Computed values

Q: What does LAK on r2SCAN geometries give for an O atom (bonded to 1 Ga and 2 Zn; 3.00 Å from the defect) at interstitial H (charge -1; as H on metal; nearest metals Zn at 1.7 Å, Ga at 1.7 Å, Zn at 2.7 Å, Ga at 3.2 Å and Ga at 3.2 Å) in non-crystalline InGaZnO4 (remark: such values missed their lab check; a learned potential made the glass; usually not the lowest form at this charge)?
A: The quadrupole coupling C_Q of ¹⁷O is 5.11 MHz.